Calculated properties

With HSE03, we obtain for GeSiO4 in Cmmm (on the lattice of SnSiO4) a calculated band gap E<sub>g</sub> of 2.69 eV.

With r2SCAN meta-GGA, we obtain for hcp Al a N(E) within ~0.2 eV of E<sub>F</sub> of 0.392 states/eV per atom and a mean carrier speed at the Fermi energy of 15.29 10⁵ m/s.

With SevenNet-l3i5 (machine-learned potential), we obtain for the Fe-Pt-Cd-Pb compound FePtCdPb in P4mm, #99 a min. optical phonon freq. at Γ (imag. as negative) of 71.64 cm^-1.

Calculations on the Rh-Co-Ni-Al compound RhCo<sub>3</sub>Ni<sub>4</sub>Al<sub>8</sub> in P4/mmm, #123 with PET-OMat-S (machine-learned potential) yield an enthalpy of formation of -0.67 eV/atom.